Calculated properties

- Pt$_{3}$CuAl$_{6}$ in P3m1, (11-20) surface, 6.3 Å slab: HSE06 hybrid DFT work function 4.7 eV
- TaV$_{2}$Mn$_{3}$ in P4/mmm: r2SCAN meta-GGA density of states within about 0.4 eV of the Fermi level 0.375 states/eV per atom
- Sr2P in R-3m: HISS density of states within about 0.2 eV of the Fermi level 0.384 states/eV per atom, mean Fermi velocity 4.537 10⁵ m/s
- InGa4NAs4 in R3m, (11-20) surface, 5.9 Å film: HSE06 hybrid DFT calculated smallest direct gap 1.270 eV
- Ba$_{2}$AuAg$_{3}$Sn$_{4}$ in C222, potassium incorporated on the barium sublattice, 1/6 substitution: r2SCAN meta-GGA substitution energy 1.7 eV
- CaNiSi$_{3}$ in I4mm, neutral silicon-site vacancy (5-fold site), 25-atom supercell, referenced to the pure elements: HSE06 hybrid DFT (remark: doubtful: it includes the strain energy of another functional's geometry) formation energy 1.0 eV
- KScSe$_{2}$ in R-3m, (11-20) surface, 5.9 Å slab: HISS (remark: doubtful: it includes the strain energy of another functional's geometry) surface energy 0.6 J/m2
- SrMgTiPt2 in I-4m2, Cd substituting for Mg, 1 in 5: r2SCAN meta-GGA substitution energy 0.6 eV
- perovskite cadmium metastannate: DFT (PBEsol) hole mass (harmonic mean over directions) 1.897 m_e
- Bi2Ge3O9 in P63/m, W substituting for Ge, 1 in 6: HSE06 hybrid DFT (remark: doubtful: it includes the strain energy of another functional's geometry) substitution energy 1.5 eV
- Y3PTe2 in P-3m1: DFT (PBEsol) lowest optical phonon at the zone centre (negative if imaginary) 88.02 cm⁻¹
- CsScMnBr$_{6}$ in P312: r2SCAN meta-GGA volume 38 Å³/atom
- SrPd$_{2}$Au$_{4}$ in I4/mmm: DFT (PBEsol) density of states within about 0.4 eV of the Fermi level 0.372 states/eV per atom
- La$_{3}$AuAl$_{3}$Si$_{2}$ in P31m, neutral lanthanum antisite on the aluminum site, 27-site supercell: OFR2 density of states within about 0.4 eV of the Fermi level 0.555 states/eV per atom
- SrAl$_{2}$Ge$_{2}$ in Fmmm: DFT (PBEsol) lattice constant a 5.920 Å, lattice constant b 5.934 Å, lattice constant c 12.18 Å, density 4.452 g/cm³, mean distance to the nearest neighbour 2.743 Å, mean distance from Sr to its 16 nearest neighbours 3.511 Å
- Zr$_{12}$Mn$_{2}$CuAu in Cmmm: vdW-DF3-opt2 density of states within about 0.4 eV of the Fermi level 1.044 states/eV per atom, energy of mixing from Zr6MnAu and Zr6MnCu in the Cmmm structure 4.160 meV/atom
- Pd$_{3}$CuIn$_{2}$ in P4/mmm, (110) surface, 4.6 Å slab: r2SCAN+SOC (remark: doubtful: it includes the strain energy of another functional's geometry) surface energy 1.0 J/m2
- Pb$_{3}$Zr$_{2}$TiO$_{9}$ in P3m1, neutral oxygen-site vacancy (next to 1 Ti), 30-site supercell: r2SCAN meta-GGA largest shift of a host atom 0.506 Å
- CaZn$_{2}$Sb$_{2}$ in Amm2, tin incorporated on the antimony sublattice (8-fold site), 1/12 substitution: HSE06 hybrid DFT (remark: doubtful: it includes the strain energy of another functional's geometry) substitution energy 1.0 eV
- CaAgF$_{4}$ in I4/mcm: SevenNet-l3i5 (machine-learned potential) formation energy -2.6 eV/atom
- Hf$_{2}$Pd$_{2}$Au, (001) slab, ~10 Å thick, indexed on the ordered crystal's axes: HSE06 hybrid DFT calculated band gap 0.0 eV
- Y$_{6}$RuRh$_{5}$ in Cmmm: r2SCAN meta-GGA formation energy -0.8 eV/atom
- Ga7N4P3 in R3m, Si substituting for P (site 2 of 3), 11.1% Si: r2SCAN meta-GGA lattice constant a 3.455 Å, lattice constant c 60.46 Å, mean distance from the doped site to its 4 nearest neighbours 2.284 Å, change in volume per atom -0.046 %
- L21 GdCu$_{2}$In: PET-OMat-S (machine-learned potential) formation energy -0.3 eV/atom
- HfTiFeIr in F-43m: PBEsol+DMFT largest lasting moment of a d shell in the paramagnet 0.948 μB, largest instantaneous moment of a d shell 1.875 μB
- Fe$_{2}$Ni$_{7}$ in P-31m, neutral nickel-site vacancy (next to 6 Fe and 6 Ni), Ni-rich environment, 27 atoms per supercell: r2SCAN meta-GGA formation energy 1.8 eV
- SrTiNiAs$_{2}$ in I-4m2, (100) surface, 5.9 Å slab: r2SCAN meta-GGA work function 3.9 eV
- TaNb$_{2}$Mo$_{3}$ in P2/m: r2SCAN meta-GGA density of states within about 0.4 eV of the Fermi level 0.703 states/eV per atom
- Nb$_{6}$Co$_{2}$BiSb in Pm: PET-OMat-S (machine-learned potential) volume 18 Å³/atom
- RuPdP in F-43m, gold incorporated on the palladium sublattice, 1/8 substitution: DFT (PBEsol) density of states within about 0.4 eV of the Fermi level 0.398 states/eV per atom
- Ga$_{3}$AlN$_{3}$As in Cm, neutral fluorine in an interstitial position, 32-atom supercell, referenced to the pure elements: r2SCAN meta-GGA formation energy -2.4 eV
- ZrRuCoGa in F-43m, (110) surface, 6.5 Å slab: DFT-LDA work function 4.5 eV